Computed values

YCoAl2 (space group Cmcm, no. 63), with the lattice vectors of YCoIn2 | DFT (r2SCAN) | lowest zone-center optical phonon frequency (negative if imaginary): 85.05 cm-1
Sc2Ti2O7 (space group C2/m, no. 12) | DFT (r2SCAN) | E_f: -3.6 eV/atom